HSE06 run on Br6 Ca1 Sn2 (space group C2/m) finished: calculated minimum direct energy gap = 3.117 eV
r2SCAN run on MgZn3Bi2Sb2N8 (space group P1) (remark: doubtful) finished: hole conductivity effective mass (directional harmonic mean) = 0.954 m_e
PBEsol run on Fe2 Nb1 P2 Zr1 (space group Pmn2_1) finished: density of states within about 0.4 eV of the Fermi energy = 0.646 states/eV per atom
rev-vdW-DF2+U run on rutile-type CrO2 (100) surface, 4.4 Å thin film finished: work function Φ = 6.68 eV
r²SCAN+rVV10 run on HgCd2 (space group I4/mmm), (001) surface, 17.3 Å film (remark: doubtful: it includes the strain energy of another functional's geometry) finished: surface energy = 1.02 J/m^2
r2SCAN run on BaSiO3 (space group R-3m) finished: mean atomic volume = 11.8 Å^3/atom
r²SCAN-L run on Rh6 Si4 Y1 (space group P-6m2), neutral Si-site vacancy (9-fold site), 33-atom simulation cell, with respect to the elemental phases (remark: doubtful: it includes the strain energy of another functional's geometry) finished: formation energy = 3.80 eV
HSE06 run on Ga1 Sb1 Sn2 (space group I-42d), Pb-for-Ga substitution, substituted fraction x = 1/8 finished: density of states within about 0.4 eV of the Fermi energy = 0.178 states/eV per atom
PBEsol run on Ga4 Ni3 Rh1 Y2 (space group C222), Fe-for-Ni substitution (4-fold site), substituted fraction x = 1/9 finished: density of states within about 0.4 eV of the Fermi energy = 0.652 states/eV per atom, degree of spin polarisation around EF = -7.78 %, net magnetic moment of the simulation cell (spin only) = 2.107 μB, maximum local spin moment = 2.216 μB
PET-OMat-S+D3(BJ) (machine-learned potential) run on Ge1 N4 Sn1 Zn2 (space group Pc) finished: formation energy per atom = -0.22 eV/atom
PBEsol run on Zr3AlN (space group Cmcm) finished: mean atomic volume = 17.1 Å^3/atom
mBEEF run on Ir5ZnAl4 (space group P4/mmm) finished: density of states within about 0.4 eV of the Fermi energy = 0.155 states/eV per atom
TM run on Ge3 S2 Se3 Sn2 (010) surface (space group Cm), 7.9 Å thin film finished: ionization potential (IP) = 4.71 eV
LDA run on Mo1 S1 Se1 (space group Pnnm), 2D sheet, 2-layer slab (remark: doubtful) finished: electron effective mass = 0.84 m_e
SG4 run on VWTaC3 (space group P3m1), (11-20) surface, 6.1 Å film finished: density of states within about 0.2 eV of the Fermi energy = 0.487 states/eV per atom
BEEF-vdW run on Co1 Ni1 Sb2 Zr2 (110) surface (space group I-42d), 6.4 Å thin film finished: density of states within about 0.2 eV of the Fermi energy = 0.526 states/eV per atom